Simulation summary

crystal & symmetry & case & functional & remark & result \\
\hline
ordered Ge₀.₂₅Si₀.₇₅C & P3m1, no. 156 & - & GFN1-xTB (tight binding) & - & lowest q = 0 optical phonon frequency ν_opt (minus sign if imaginary) 132.2 cm⁻¹ \\
PdS2 & Pa-3 & on the lattice of PdSe2 & PBE & - & density of states within about 0.4 eV of the Fermi energy 0.623 states/eV per atom \\
SnHf₃Se₄Te₄ & - & two-dimensional crystal & LDA & doubtful & E_vac − EF 5.17 eV \\
ordered Mg₀.₅Zn₀.₅Se & P3m1, no. 156 & - & PET-OMat-S (machine-learned potential) & - & lowest q = 0 optical phonon frequency ν_opt (minus sign if imaginary) 53.23 cm⁻¹ \\
ordered In₀.₇₅Al₀.₂₅Sb & Pm, no. 6 & uniaxial [100] strain of -1% & PBE & - & strain energy per atom 0.527 meV atom⁻¹; stress along the uniaxial loading direction (positive for tension) -0.474 GPa \\
In₂AuPd₂Ag & P3m1, no. 156 & - & LDA & - & density of states within about 0.2 eV of the Fermi energy 0.381 states/eV per atom \\
GeBi₂Ga₂Te₇ & P3m1, no. 156 & - & rev-vdW-DF2 & - & mean atomic volume 29.9 Å^3/atom \\
HfZnCu₂Se₄ & I4̄, no. 82 & uniaxial [001] strain of -2% & PBEsol & doubtful & hole eff. mass (directional harmonic avg.) 0.634 m_e \\
Ni₃PdRu₄Si₄ & Pm, no. 6 & - & PBEsol & - & formation energy from the elements -0.50 eV/atom \\
BiMgYSb & P4/nmm, no. 129 & - & PBEsol & - & density of states within about 0.2 eV of the Fermi energy 0.543 states/eV per atom \\
CuGaSn2O6 & Pmm2 & - & HSE03 & - & calculated electronic band gap 0.00 eV \\
Al4Se3S & P3m1 & - & PET-OMat-S+D3(BJ) (machine-learned potential) & - & formation energy from the elements -0.71 eV/atom \\
ordered In₀.₇₅Al₀.₂₅P & Amm2, no. 38 & uniaxial [010] strain of -2% & PBE & - & unit-cell parameter a 4.131 Å; b lattice parameter 8.096 Å; c lattice constant 11.80 Å; theoretical density 4.167 g/cm^3; average nearest-neighbour interatomic distance 2.470 Å; minimum distance from Al to its nearest neighbors 2.398 Å \\
AlIn₅N₆ & R3, no. 146 & under biaxial strain of -1.2% in the (0001) plane & HSE06@PBE & - & calculated electronic band gap 1.07 eV \\
KH₂PO₃Se & Cm, no. 8 & - & PBEsol & - & average Se-site bond length (first coordination sphere) 2.135 Å \\
Au₄ScY₃ & Im3̄m, no. 229 & - & PET-OMat-S (machine-learned potential) & - & lowest q = 0 optical phonon frequency ν_opt (minus sign if imaginary) -25.74 cm⁻¹ \\